polar o-phase (Pca21) ZrO$_{2}$ (111) film with 10 layers of metal ions and vacuum on both sides, polar axis c, with 4 H2O taken up on each face and 1 × (H⁺ taken off on the positive face and H⁺ added on the negative face) per 46 Å² cell
functional: LDA on r²SCAN+rVV10 geometries
remark: not checked against measurements
surface energy (mean of both faces, relative to the crystal and free H2O at 0 K): -0.7 J/m²
energy relative to the bulk monoclinic (P21/c) phase and free H2O at 0 K: -64.6 meV per cation
energy of the crystal that it was cut from relative to the bulk monoclinic (P21/c) phase: 40.1 meV per cation
energy change from the bare film (per cell, taking up H2O, negative if favorable): -13.857 eV

a free-standing (111) film of 5 cation layers cut from monoclinic (P21/c) HfO2, with 3 HCl taken up on each face per 49 Å² cell
functional: r²SCAN on r²SCAN+rVV10 geometries
remark: not checked against measurements
surface energy (mean of both faces, relative to the crystal and free HCl at 0 K): 0.2 J/m²
energy relative to the bulk monoclinic (P21/c) phase and free HCl at 0 K: 47.2 meV per cation
energy change from the bare film (per HCl taken up, negative if favorable): -1.346 eV

substrate-free Hf$_{0.5}$Zr$_{0.5}$O$_{2}$ film 5 cation layers thick, cut parallel to the (111) plane of the monoclinic P21/c crystal, Hf and Zr in alternate planes, with 1 NH3 taken up on each face per 49 Å² cell
functional: PBEsol on r²SCAN+rVV10 geometries
remark: not checked against measurements
surface energy (mean of both faces, relative to the crystal and free NH3 at 0 K): 0.9 J/m²
energy relative to the bulk monoclinic (P21/c) phase and free NH3 at 0 K: 263.1 meV per cation
energy change from the bare film (per NH3 taken up, negative if favorable): -1.465 eV